Relaxed structures from a DFT study of Re on Nb's site at the 1/2⟨111⟩ edge dislocation in Nb (Im-3m)

They can include metastable forms and reference structures, such as a clean host or a free molecule. Learned potentials proposed many of the starting structures, and made any amorphous part.

The defect in the dipole's cell (Nb413Re), relaxed in PBEsol with the first 233 atoms held:
414
Lattice="32.6508 0 0 0.5205 27.8185 -2.6723 0 0 8.0168" pbc="T T T"
Nb 3.41 17.716 -1.375
Nb 6.192 17.789 -1.361
Nb 11.954 26.943 -1.353
Nb 9.033 27.004 -1.351
Nb 8.995 17.804 -1.336
Nb 3.279 22.367 -1.34
Nb 6.155 22.422 -1.344
Nb 9.017 22.437 -1.348
Nb 32.827 26.71 -1.335
Nb 3.171 26.859 -1.346
Nb 6.121 26.969 -1.348
Nb 3.302 5.685 -0.053
Nb 6.39 5.885 -0.086
Nb 30.233 0.993 -0.014
Nb 0.581 1.146 -0.026
Nb 15.481 1.141 0.003
Nb 3.584 1.307 -0.032
Nb 12.477 1.31 0.004
Nb 6.557 1.438 -0.029
Nb 9.505 1.443 -0.002
Nb 21.5 5.403 -0.008
Nb 24.36 5.384 -0.013
Nb 27.224 5.407 -0.016
Nb 18.624 5.462 0.002
Nb 30.104 5.469 -0.021
Nb 0.351 5.561 -0.037
Nb 15.724 5.557 0.021
Nb 12.765 5.692 0.037
Nb 29.946 10.129 0.016
Nb 32.67 10.267 0.012
Nb 2.693 10.448 0
Nb 13.425 10.468 -0.014
Nb 5.356 10.669 -0.003
Nb 10.761 10.688 -0.009
Nb 8.059 10.792 -0.005
Nb 2.559 15.285 -0.034
Nb 5.293 15.411 -0.029
Nb 10.831 15.423 0.014
Nb 8.061 15.461 -0.008
Nb 2.405 20.04 -0.023
Nb 5.227 20.105 -0.019
Nb 8.063 20.132 -0.009
Nb 10.899 20.116 -0.001
Nb 2.25 24.59 0.007
Nb 5.172 24.683 -0.001
Nb 8.065 24.728 -0.011
Nb 10.952 24.707 -0.021
Nb 9.659 5.895 0.06
Nb 4.67 8.166 1.25
Nb 7.227 8.385 1.241
Nb 20.5 3.145 1.339
Nb 23.394 3.094 1.328
Nb 26.281 3.11 1.319
Nb 17.57 3.249 1.349
Nb 29.187 3.184 1.31
Nb 32.135 3.3 1.299
Nb 2.482 3.455 1.286
Nb 5.515 3.633 1.29
Nb 8.533 3.694 1.328
Nb 20.587 7.726 1.312
Nb 23.418 7.691 1.316
Nb 26.255 7.699 1.328
Nb 29.085 7.746 1.334
Nb 17.778 7.8 1.318
Nb 31.895 7.833 1.331
Nb 15.009 7.916 1.344
Nb 2.006 7.959 1.305
Nb 1.711 12.812 1.332
Nb 4.395 12.996 1.317
Nb 12.624 12.958 1.338
Nb 7.131 13.103 1.322
Nb 9.905 13.091 1.343
Nb 1.579 17.634 1.296
Nb 4.333 17.747 1.3
Nb 7.125 17.8 1.319
Nb 9.928 17.796 1.343
Nb 1.353 22.313 1.34
Nb 4.239 22.39 1.33
Nb 7.11 22.431 1.327
Nb 9.97 22.432 1.323
Nb 1.178 26.762 1.334
Nb 4.16 26.903 1.324
Nb 12.938 26.906 1.319
Nb 7.095 26.991 1.324
Nb 10.002 26.994 1.32
Nb 14.587 3.4 1.363
Nb 11.556 3.588 1.361
Nb 12.324 8.103 1.392
Nb 9.76 8.363 1.449
Nb 1.583 1.199 2.643
Nb 4.579 1.356 2.639
Nb 7.54 1.46 2.65
Nb 31.067 5.497 2.647
Nb 1.327 5.598 2.631
Nb 4.307 5.744 2.611
Nb 7.445 5.911 2.619
Nb 0.761 15.171 2.644
Nb 3.465 15.334 2.638
Nb 6.213 15.436 2.649
Nb 3.344 20.066 2.65
Nb 11.918 24.685 2.648
Nb 31.23 1.042 2.654
Nb 13.477 1.254 2.675
Nb 10.491 1.409 2.674
Nb 19.585 5.438 2.669
Nb 22.454 5.392 2.662
Nb 25.314 5.388 2.658
Nb 28.182 5.424 2.655
Nb 16.697 5.521 2.687
Nb 13.761 5.641 2.702
Nb 10.708 5.841 2.738
Nb 30.86 10.171 2.688
Nb 0.913 10.322 2.68
Nb 14.311 10.4 2.653
Nb 3.578 10.52 2.668
Nb 11.655 10.622 2.663
Nb 6.257 10.727 2.669
Nb 8.96 10.781 2.669
Nb 11.748 15.392 2.689
Nb 8.987 15.458 2.673
Nb 6.172 20.118 2.656
Nb 9.008 20.131 2.667
Nb 32.925 24.504 2.688
Nb 3.228 24.626 2.676
Nb 6.139 24.705 2.668
Nb 9.026 24.729 2.659
Nb 5.519 8.267 3.889
Nb 21.468 3.121 4.008
Nb 24.356 3.092 3.997
Nb 27.246 3.13 3.988
Nb 18.552 3.208 4.018
Nb 30.165 3.218 3.98
Nb 0.478 3.348 3.967
Nb 15.587 3.345 4.031
Nb 3.492 3.516 3.958
Nb 12.568 3.525 4.036
Nb 6.523 3.672 3.973
Nb 9.539 3.677 4.014
Nb 21.529 7.71 3.985
Nb 24.364 7.689 3.992
Nb 27.2 7.711 4.003
Nb 18.711 7.77 3.987
Nb 30.025 7.771 4.008
Nb 0.172 7.871 3.996
Nb 15.926 7.873 4.006
Nb 2.905 8.016 3.965
Nb 13.208 8.029 4.043
Nb 8.07 8.384 3.988
Nb 32.579 12.689 4.011
Nb 2.602 12.876 4
Nb 5.299 13.046 3.986
Nb 8.057 13.111 4.001
Nb 10.819 13.059 4.019
Nb 2.492 17.678 3.969
Nb 5.261 17.772 3.977
Nb 8.06 17.805 4
Nb 10.86 17.782 4.021
Nb 2.317 22.342 4.008
Nb 5.198 22.408 4.001
Nb 8.063 22.436 3.999
Nb 10.923 22.423 3.994
Nb 31.825 26.657 4.012
Nb 2.176 26.812 4.002
Nb 5.144 26.94 3.997
Nb 13.928 26.86 3.991
Nb 8.065 27.003 3.995
Nb 10.976 26.972 3.992
Nb 10.613 8.295 4.126
Nb 29.24 0.946 5.333
Nb 32.231 1.093 5.322
Nb 14.479 1.197 5.348
Nb 2.585 1.254 5.315
Nb 5.571 1.402 5.312
Nb 11.483 1.362 5.349
Nb 8.523 1.462 5.334
Nb 20.543 5.418 5.339
Nb 23.407 5.386 5.333
Nb 26.268 5.395 5.329
Nb 29.142 5.445 5.326
Nb 32.032 5.528 5.313
Nb 2.31 5.639 5.299
Nb 5.342 5.82 5.266
Nb 15.199 10.337 5.321
Nb 1.804 10.383 5.349
Nb 12.541 10.544 5.335
Nb 4.464 10.599 5.34
Nb 9.86 10.743 5.339
Nb 7.158 10.771 5.339
Nb 1.658 15.23 5.313
Nb 4.376 15.377 5.312
Nb 7.136 15.454 5.328
Nb 1.47 20.009 5.324
Nb 4.285 20.088 5.324
Nb 7.117 20.128 5.332
Nb 9.954 20.126 5.343
Nb 4.203 24.656 5.346
Nb 7.102 24.72 5.337
Nb 9.988 24.722 5.328
Nb 17.661 5.49 5.352
Nb 14.746 5.596 5.37
Nb 11.752 5.76 5.393
Nb 8.58 5.912 5.356
Nb 31.768 10.217 5.36
Nb 9.91 15.445 5.353
Nb 1.266 24.55 5.356
Nb 31.147 3.257 6.648
Nb 1.477 3.4 6.634
Nb 4.504 3.579 6.631
Nb 3.794 8.084 6.621
Nb 6.368 8.347 6.551
Nb 22.432 3.104 6.676
Nb 25.318 3.097 6.667
Nb 19.529 3.174 6.687
Nb 28.215 3.155 6.657
Nb 16.581 3.294 6.699
Nb 13.58 3.459 6.709
Nb 10.547 3.64 6.699
Nb 7.53 3.692 6.659
Nb 19.647 7.746 6.658
Nb 22.473 7.699 6.658
Nb 25.31 7.691 6.669
Nb 28.143 7.726 6.677
Nb 16.848 7.834 6.669
Nb 30.961 7.8 6.679
Nb 1.093 7.912 6.66
Nb 14.101 7.968 6.701
Nb 8.903 8.386 6.742
Nb 0.82 12.751 6.68
Nb 3.497 12.938 6.667
Nb 11.725 13.014 6.689
Nb 6.211 13.083 6.66
Nb 8.982 13.107 6.681
Nb 11.458 8.194 6.768
Nb 25.283 17.06 -1.352
Nb 27.979 17.202 -1.353
Nb 30.64 17.417 -1.363
Nb 0.672 17.586 -1.375
Nb 23.797 21.896 -1.414
Nb 20.67 22.065 -1.41
Nb 17.677 22.237 -1.384
Nb 14.759 22.344 -1.366
Nb 11.879 22.411 -1.353
Nb 23.884 26.352 -1.353
Nb 20.929 26.467 -1.363
Nb 17.933 26.641 -1.364
Nb 14.927 26.809 -1.357
Nb 22.582 17.107 -1.347
Nb 19.904 17.311 -1.347
Nb 17.244 17.508 -1.335
Nb 14.544 17.659 -1.321
Nb 11.788 17.762 -1.32
Nb 27.053 21.971 -1.269
Nb 30.106 22.168 -1.31
Nb 33.039 22.282 -1.326
Nb 26.836 26.404 -1.327
Nb 29.821 26.551 -1.329
Nb 21.844 19.535 -0.087
Nb 19.235 19.815 -0.051
Nb 19.846 24.307 -0.055
Nb 24.349 0.811 -0.009
Nb 21.439 0.854 -0.004
Nb 27.267 0.869 -0.012
Nb 18.484 0.976 -0.004
Nb 21.575 10.05 -0.037
Nb 24.37 10.02 -0.018
Nb 27.17 10.044 0.005
Nb 18.808 10.139 -0.041
Nb 16.093 10.28 -0.029
Nb 24.38 14.726 -0.017
Nb 21.625 14.79 -0.031
Nb 27.137 14.768 -0.002
Nb 18.923 14.95 -0.02
Nb 29.839 14.925 -0.013
Nb 16.254 15.136 0
Nb 32.517 15.11 -0.026
Nb 13.566 15.305 0.015
Nb 24.383 19.471 -0.004
Nb 29.542 19.785 0.024
Nb 32.264 19.935 -0.011
Nb 16.505 19.965 -0.018
Nb 13.716 20.063 -0.003
Nb 22.873 24.137 -0.039
Nb 25.885 24.136 0.004
Nb 28.914 24.286 0.028
Nb 16.829 24.492 -0.048
Nb 31.932 24.458 0.021
Nb 13.865 24.628 -0.033
Nb 26.939 19.527 0.109
Nb 21.716 21.959 1.242
Nb 20.693 12.449 1.295
Nb 23.449 12.377 1.309
Nb 26.22 12.386 1.332
Nb 28.973 12.473 1.346
Nb 17.978 12.59 1.303
Nb 31.683 12.63 1.341
Nb 15.3 12.77 1.319
Nb 23.475 17.097 1.334
Nb 26.181 17.097 1.317
Nb 20.78 17.222 1.323
Nb 28.868 17.282 1.32
Nb 18.127 17.45 1.335
Nb 31.531 17.478 1.305
Nb 15.448 17.613 1.347
Nb 18.655 22.189 1.28
Nb 15.719 22.314 1.297
Nb 12.835 22.394 1.315
Nb 21.921 26.412 1.309
Nb 24.869 26.351 1.33
Nb 27.829 26.451 1.347
Nb 18.936 26.579 1.312
Nb 30.824 26.606 1.342
Nb 15.929 26.754 1.314
Nb 12.71 17.734 1.353
Nb 24.973 21.917 1.353
Nb 28.106 22.055 1.382
Nb 31.09 22.211 1.355
Re 22.678 19.408 2.548
Nb 22.504 10.035 2.64
Nb 19.726 10.103 2.631
Nb 16.99 10.229 2.638
Nb 22.533 14.753 2.643
Nb 19.819 14.89 2.647
Nb 20.151 19.738 2.605
Nb 17.42 19.927 2.642
Nb 23.876 24.114 2.649
Nb 20.863 24.227 2.616
Nb 17.829 24.434 2.621
Nb 14.845 24.589 2.635
Nb 22.413 0.831 2.668
Nb 25.318 0.821 2.662
Nb 19.477 0.926 2.668
Nb 28.249 0.904 2.661
Nb 16.486 1.083 2.674
Nb 25.304 10.023 2.662
Nb 28.099 10.066 2.682
Nb 25.3 14.731 2.66
Nb 28.043 14.814 2.668
Nb 30.732 14.988 2.654
Nb 17.145 15.077 2.668
Nb 14.466 15.253 2.684
Nb 25.19 19.458 2.729
Nb 27.785 19.632 2.748
Nb 30.432 19.845 2.684
Nb 0.536 19.974 2.656
Nb 14.649 20.036 2.668
Nb 11.841 20.103 2.672
Nb 26.894 24.173 2.694
Nb 29.926 24.351 2.701
Nb 22.738 21.845 3.842
Nb 19.649 22.139 3.941
Nb 21.608 12.417 3.972
Nb 24.372 12.369 3.989
Nb 27.142 12.404 4.01
Nb 18.88 12.539 3.97
Nb 29.881 12.52 4.018
Nb 16.191 12.709 3.985
Nb 13.519 12.897 4.004
Nb 24.387 17.046 3.985
Nb 27.086 17.142 3.986
Nb 21.684 17.18 3.977
Nb 19.016 17.383 4
Nb 29.753 17.352 3.987
Nb 32.426 17.535 3.973
Nb 16.348 17.565 4.015
Nb 13.63 17.699 4.026
Nb 29.118 22.121 4.046
Nb 32.068 22.248 4.025
Nb 16.69 22.277 3.962
Nb 13.796 22.372 3.984
Nb 22.903 26.37 3.986
Nb 25.849 26.366 4.013
Nb 19.938 26.519 3.984
Nb 28.822 26.499 4.018
Nb 16.931 26.697 3.983
Nb 26.041 21.92 4.069
Nb 23.538 19.416 5.229
Nb 20.989 19.653 5.232
Nb 23.382 0.814 5.338
Nb 26.291 0.842 5.333
Nb 20.461 0.884 5.341
Nb 17.488 1.027 5.343
Nb 23.436 10.023 5.318
Nb 26.238 10.03 5.343
Nb 20.647 10.073 5.304
Nb 17.895 10.182 5.306
Nb 23.455 14.731 5.322
Nb 26.225 14.736 5.34
Nb 20.721 14.837 5.317
Nb 28.944 14.865 5.337
Nb 18.038 15.014 5.334
Nb 31.624 15.05 5.322
Nb 18.338 19.875 5.298
Nb 31.345 19.894 5.345
Nb 15.58 20.004 5.335
Nb 12.78 20.085 5.344
Nb 24.874 24.113 5.332
Nb 21.868 24.172 5.293
Nb 18.837 24.374 5.291
Nb 15.836 24.542 5.303
Nb 12.889 24.66 5.316
Nb 29.024 10.094 5.358
Nb 15.362 15.197 5.35
Nb 12.659 15.353 5.362
Nb 26.081 19.463 5.443
Nb 28.651 19.714 5.388
Nb 27.901 24.223 5.374
Nb 30.933 24.406 5.371
Nb 22.527 12.396 6.648
Nb 19.781 12.488 6.64
Nb 25.299 12.369 6.67
Nb 28.06 12.433 6.688
Nb 17.082 12.648 6.652
Nb 30.785 12.571 6.689
Nb 14.409 12.832 6.668

The defect in the dipole's cell (Nb413Re), relaxed in PBEsol with the first 234 atoms held:
414
Lattice="32.6508 0 0 0.5205 27.8185 -2.6723 0 0 8.0168" pbc="T T T"
Nb 6.192 17.789 -1.361
Nb 11.879 22.409 -1.353
Nb 14.924 26.809 -1.356
Nb 11.954 26.943 -1.353
Nb 9.033 27.004 -1.351
Nb 8.995 17.804 -1.336
Nb 11.789 17.762 -1.32
Nb 6.155 22.422 -1.344
Nb 9.017 22.437 -1.348
Nb 3.171 26.859 -1.346
Nb 6.121 26.969 -1.348
Nb 3.302 5.685 -0.053
Nb 6.39 5.885 -0.086
Nb 18.482 0.978 -0.004
Nb 0.581 1.146 -0.026
Nb 15.481 1.141 0.003
Nb 3.584 1.307 -0.032
Nb 12.477 1.31 0.004
Nb 6.557 1.438 -0.029
Nb 9.505 1.443 -0.002
Nb 21.5 5.403 -0.008
Nb 24.36 5.384 -0.013
Nb 27.224 5.407 -0.016
Nb 18.624 5.462 0.002
Nb 30.104 5.469 -0.021
Nb 0.351 5.561 -0.037
Nb 15.724 5.557 0.021
Nb 12.765 5.692 0.037
Nb 16.091 10.279 -0.03
Nb 32.67 10.267 0.012
Nb 2.693 10.448 0
Nb 13.425 10.468 -0.014
Nb 5.356 10.669 -0.003
Nb 10.761 10.688 -0.009
Nb 8.059 10.792 -0.005
Nb 13.566 15.306 0.016
Nb 5.293 15.411 -0.029
Nb 10.831 15.423 0.014
Nb 8.061 15.461 -0.008
Nb 5.227 20.105 -0.019
Nb 8.063 20.132 -0.009
Nb 10.899 20.116 -0.001
Nb 13.72 20.061 -0.001
Nb 13.863 24.626 -0.031
Nb 5.172 24.683 -0.001
Nb 8.065 24.728 -0.011
Nb 10.952 24.707 -0.021
Nb 9.659 5.895 0.06
Nb 4.67 8.166 1.25
Nb 7.227 8.385 1.241
Nb 20.5 3.145 1.339
Nb 23.394 3.094 1.328
Nb 26.281 3.11 1.319
Nb 17.57 3.249 1.349
Nb 29.187 3.184 1.31
Nb 32.135 3.3 1.299
Nb 2.482 3.455 1.286
Nb 5.515 3.633 1.29
Nb 8.533 3.694 1.328
Nb 20.587 7.726 1.312
Nb 23.418 7.691 1.316
Nb 26.255 7.699 1.328
Nb 29.085 7.746 1.334
Nb 17.778 7.8 1.318
Nb 31.895 7.833 1.331
Nb 15.009 7.916 1.344
Nb 2.006 7.959 1.305
Nb 15.299 12.77 1.318
Nb 4.395 12.996 1.317
Nb 12.624 12.958 1.338
Nb 7.131 13.103 1.322
Nb 9.905 13.091 1.343
Nb 4.333 17.747 1.3
Nb 7.125 17.8 1.319
Nb 9.928 17.796 1.343
Nb 4.239 22.39 1.33
Nb 7.11 22.431 1.327
Nb 9.97 22.432 1.323
Nb 12.837 22.391 1.317
Nb 1.178 26.762 1.334
Nb 15.924 26.755 1.314
Nb 4.16 26.903 1.324
Nb 12.938 26.906 1.319
Nb 7.095 26.991 1.324
Nb 10.002 26.994 1.32
Nb 14.587 3.4 1.363
Nb 11.556 3.588 1.361
Nb 12.324 8.103 1.392
Nb 9.76 8.363 1.449
Nb 12.713 17.734 1.354
Nb 1.583 1.199 2.643
Nb 4.579 1.356 2.639
Nb 7.54 1.46 2.65
Nb 31.067 5.497 2.647
Nb 1.327 5.598 2.631
Nb 4.307 5.744 2.611
Nb 7.445 5.911 2.619
Nb 16.988 10.227 2.637
Nb 3.465 15.334 2.638
Nb 6.213 15.436 2.649
Nb 14.843 24.587 2.638
Nb 11.918 24.685 2.648
Nb 31.23 1.042 2.654
Nb 16.484 1.085 2.673
Nb 13.477 1.254 2.675
Nb 10.491 1.409 2.674
Nb 19.585 5.438 2.669
Nb 22.454 5.392 2.662
Nb 25.314 5.388 2.658
Nb 28.182 5.424 2.655
Nb 16.697 5.521 2.687
Nb 13.761 5.641 2.702
Nb 10.708 5.841 2.738
Nb 0.913 10.322 2.68
Nb 14.311 10.4 2.653
Nb 3.578 10.52 2.668
Nb 11.655 10.622 2.663
Nb 6.257 10.727 2.669
Nb 8.96 10.781 2.669
Nb 14.467 15.253 2.684
Nb 11.748 15.392 2.689
Nb 8.987 15.458 2.673
Nb 6.172 20.118 2.656
Nb 9.008 20.131 2.667
Nb 11.842 20.102 2.672
Nb 3.228 24.626 2.676
Nb 6.139 24.705 2.668
Nb 9.026 24.729 2.659
Nb 5.519 8.267 3.889
Nb 21.468 3.121 4.008
Nb 24.356 3.092 3.997
Nb 27.246 3.13 3.988
Nb 18.552 3.208 4.018
Nb 30.165 3.218 3.98
Nb 0.478 3.348 3.967
Nb 15.587 3.345 4.031
Nb 3.492 3.516 3.958
Nb 12.568 3.525 4.036
Nb 6.523 3.672 3.973
Nb 9.539 3.677 4.014
Nb 21.529 7.71 3.985
Nb 24.364 7.689 3.992
Nb 27.2 7.711 4.003
Nb 18.711 7.77 3.987
Nb 30.025 7.771 4.008
Nb 0.172 7.871 3.996
Nb 15.926 7.873 4.006
Nb 2.905 8.016 3.965
Nb 13.208 8.029 4.043
Nb 8.07 8.384 3.988
Nb 2.602 12.876 4
Nb 13.518 12.897 4.004
Nb 5.299 13.046 3.986
Nb 8.057 13.111 4.001
Nb 10.819 13.059 4.019
Nb 13.632 17.699 4.026
Nb 5.261 17.772 3.977
Nb 8.06 17.805 4
Nb 10.86 17.782 4.021
Nb 5.198 22.408 4.001
Nb 8.063 22.436 3.999
Nb 10.923 22.423 3.994
Nb 13.797 22.369 3.985
Nb 2.176 26.812 4.002
Nb 5.144 26.94 3.997
Nb 13.928 26.86 3.991
Nb 8.065 27.003 3.995
Nb 10.976 26.972 3.992
Nb 10.613 8.295 4.126
Nb 17.484 1.03 5.343
Nb 32.231 1.093 5.322
Nb 14.479 1.197 5.348
Nb 2.585 1.254 5.315
Nb 5.571 1.402 5.312
Nb 11.483 1.362 5.349
Nb 8.523 1.462 5.334
Nb 20.543 5.418 5.339
Nb 23.407 5.386 5.333
Nb 26.268 5.395 5.329
Nb 29.142 5.445 5.326
Nb 32.032 5.528 5.313
Nb 2.31 5.639 5.299
Nb 5.342 5.82 5.266
Nb 17.893 10.18 5.306
Nb 15.199 10.337 5.321
Nb 1.804 10.383 5.349
Nb 12.541 10.544 5.335
Nb 4.464 10.599 5.34
Nb 9.86 10.743 5.339
Nb 7.158 10.771 5.339
Nb 4.376 15.377 5.312
Nb 7.136 15.454 5.328
Nb 4.285 20.088 5.324
Nb 7.117 20.128 5.332
Nb 9.954 20.126 5.343
Nb 12.782 20.083 5.344
Nb 4.203 24.656 5.346
Nb 7.102 24.72 5.337
Nb 9.988 24.722 5.328
Nb 12.888 24.658 5.317
Nb 17.661 5.49 5.352
Nb 14.746 5.596 5.37
Nb 11.752 5.76 5.393
Nb 8.58 5.912 5.356
Nb 9.91 15.445 5.353
Nb 12.66 15.353 5.362
Nb 31.147 3.257 6.648
Nb 1.477 3.4 6.634
Nb 4.504 3.579 6.631
Nb 3.794 8.084 6.621
Nb 6.368 8.347 6.551
Nb 22.432 3.104 6.676
Nb 25.318 3.097 6.667
Nb 19.529 3.174 6.687
Nb 28.215 3.155 6.657
Nb 16.581 3.294 6.699
Nb 13.58 3.459 6.709
Nb 10.547 3.64 6.699
Nb 7.53 3.692 6.659
Nb 19.647 7.746 6.658
Nb 22.473 7.699 6.658
Nb 25.31 7.691 6.669
Nb 28.143 7.726 6.677
Nb 16.848 7.834 6.669
Nb 30.961 7.8 6.679
Nb 1.093 7.912 6.66
Nb 14.101 7.968 6.701
Nb 8.903 8.386 6.742
Nb 14.409 12.833 6.669
Nb 3.497 12.938 6.667
Nb 11.725 13.014 6.689
Nb 6.211 13.083 6.66
Nb 8.982 13.107 6.681
Nb 11.458 8.194 6.768
Nb 25.283 17.046 -1.365
Nb 27.982 17.211 -1.368
Nb 30.64 17.423 -1.373
Nb 0.672 17.588 -1.379
Nb 3.409 17.716 -1.377
Nb 20.647 22.08 -1.387
Nb 17.663 22.24 -1.376
Nb 14.757 22.343 -1.364
Nb 20.931 26.474 -1.36
Nb 17.929 26.645 -1.36
Nb 22.581 17.112 -1.35
Nb 19.908 17.309 -1.345
Nb 17.246 17.505 -1.33
Nb 14.546 17.657 -1.32
Nb 23.815 21.899 -1.349
Nb 27.044 21.965 -1.295
Nb 30.102 22.163 -1.324
Nb 33.042 22.282 -1.332
Nb 3.28 22.368 -1.342
Nb 23.897 26.352 -1.343
Nb 26.838 26.398 -1.327
Nb 29.819 26.548 -1.327
Nb 32.825 26.71 -1.334
Nb 21.853 19.567 -0.108
Nb 24.354 0.814 -0.009
Nb 21.443 0.855 -0.005
Nb 27.268 0.865 -0.012
Nb 30.23 0.992 -0.015
Nb 21.575 10.047 -0.039
Nb 24.372 10.018 -0.02
Nb 27.17 10.045 0.005
Nb 18.807 10.138 -0.041
Nb 29.944 10.131 0.014
Nb 24.375 14.715 -0.026
Nb 21.621 14.781 -0.034
Nb 27.136 14.773 -0.008
Nb 18.929 14.948 -0.015
Nb 29.839 14.931 -0.021
Nb 16.257 15.135 0.002
Nb 32.516 15.113 -0.029
Nb 2.558 15.285 -0.035
Nb 24.401 19.396 -0.012
Nb 19.235 19.814 -0.042
Nb 29.539 19.791 0.013
Nb 32.266 19.939 -0.018
Nb 2.406 20.04 -0.026
Nb 16.506 19.963 -0.012
Nb 22.874 24.139 -0.016
Nb 25.883 24.113 0.016
Nb 19.836 24.315 -0.047
Nb 28.908 24.279 0.022
Nb 16.821 24.496 -0.042
Nb 31.927 24.454 0.019
Nb 2.249 24.592 0.006
Nb 26.937 19.537 0.09
Nb 20.693 12.445 1.296
Nb 23.45 12.372 1.306
Nb 26.222 12.384 1.329
Nb 28.972 12.478 1.342
Nb 17.978 12.589 1.303
Nb 31.682 12.632 1.338
Nb 1.71 12.813 1.331
Nb 23.469 17.054 1.322
Nb 26.182 17.103 1.323
Nb 20.79 17.236 1.329
Nb 28.87 17.291 1.305
Nb 18.136 17.445 1.337
Nb 31.532 17.486 1.298
Nb 1.579 17.635 1.293
Nb 21.669 22.003 1.271
Nb 18.641 22.198 1.286
Nb 1.355 22.315 1.336
Nb 15.72 22.313 1.303
Nb 24.879 26.341 1.336
Nb 21.93 26.416 1.315
Nb 27.824 26.441 1.345
Nb 18.936 26.584 1.312
Nb 30.819 26.603 1.343
Nb 15.451 17.611 1.35
Nb 24.991 21.802 1.424
Nb 28.115 22.061 1.365
Nb 31.097 22.208 1.352
Nb 22.505 10.032 2.638
Nb 19.724 10.102 2.631
Nb 22.535 14.751 2.639
Nb 30.733 14.995 2.647
Nb 0.758 15.174 2.641
Nb 22.738 19.507 2.558
Nb 20.121 19.753 2.61
Nb 0.539 19.978 2.65
Nb 3.343 20.066 2.648
Nb 20.849 24.251 2.628
Nb 17.819 24.444 2.626
Nb 22.418 0.826 2.668
Nb 25.322 0.821 2.663
Nb 19.477 0.929 2.669
Nb 28.249 0.902 2.662
Nb 25.305 10.022 2.661
Nb 28.099 10.068 2.682
Nb 30.859 10.173 2.686
Nb 25.303 14.721 2.656
Nb 28.047 14.816 2.663
Nb 19.823 14.891 2.651
Nb 17.149 15.075 2.669
Re 25.236 19.324 2.699
Nb 27.739 19.642 2.712
Nb 17.427 19.923 2.651
Nb 30.436 19.853 2.672
Nb 14.654 20.033 2.67
Nb 23.879 24.109 2.663
Nb 26.882 24.148 2.697
Nb 29.921 24.342 2.699
Nb 32.926 24.507 2.687
Nb 21.609 12.415 3.969
Nb 24.373 12.367 3.987
Nb 27.143 12.406 4.009
Nb 18.878 12.537 3.97
Nb 29.882 12.522 4.015
Nb 16.191 12.709 3.985
Nb 32.577 12.691 4.008
Nb 24.387 17.066 3.97
Nb 27.101 17.128 3.974
Nb 21.684 17.176 4
Nb 19.022 17.385 4.004
Nb 29.756 17.361 3.971
Nb 32.425 17.539 3.967
Nb 16.353 17.56 4.019
Nb 2.494 17.678 3.966
Nb 22.677 21.969 3.955
Nb 19.631 22.147 3.957
Nb 29.111 22.112 4.031
Nb 32.076 22.247 4.022
Nb 2.32 22.343 4.006
Nb 16.691 22.281 3.971
Nb 22.913 26.382 3.992
Nb 25.853 26.361 4.016
Nb 19.934 26.531 3.984
Nb 28.817 26.49 4.017
Nb 16.926 26.701 3.984
Nb 31.82 26.656 4.012
Nb 25.958 21.865 4.055
Nb 23.56 19.47 5.229
Nb 23.387 0.814 5.338
Nb 26.292 0.838 5.333
Nb 20.463 0.888 5.34
Nb 29.236 0.944 5.332
Nb 23.437 10.022 5.316
Nb 26.239 10.03 5.342
Nb 20.646 10.071 5.303
Nb 23.453 14.731 5.314
Nb 26.223 14.737 5.336
Nb 20.722 14.834 5.317
Nb 28.949 14.87 5.332
Nb 18.039 15.013 5.335
Nb 31.625 15.052 5.317
Nb 1.656 15.231 5.311
Nb 20.994 19.666 5.256
Nb 18.334 19.875 5.315
Nb 31.346 19.896 5.332
Nb 1.472 20.01 5.32
Nb 15.582 20 5.339
Nb 24.873 24.108 5.348
Nb 21.859 24.191 5.314
Nb 18.826 24.383 5.298
Nb 15.83 24.546 5.307
Nb 29.024 10.095 5.358
Nb 31.766 10.218 5.358
Nb 15.363 15.195 5.351
Nb 26.082 19.431 5.383
Nb 28.647 19.719 5.364
Nb 27.896 24.212 5.367
Nb 30.929 24.401 5.369
Nb 1.266 24.552 5.355
Nb 22.525 12.385 6.644
Nb 19.781 12.486 6.64
Nb 25.299 12.374 6.667
Nb 28.063 12.434 6.686
Nb 17.083 12.647 6.653
Nb 30.784 12.574 6.686
Nb 0.819 12.751 6.679
